When trigonal As2Bi4Se3 (P-3m1) is calculated with r2SCAN+rVV10, the energy of formation is -0.23 eV/atom.
We ran PBEsol on orthorhombic Au8Mg7OsSn9Y2 (Imm2) and found that its shear modulus is 29 GPa and its Young's modulus is 78 GPa.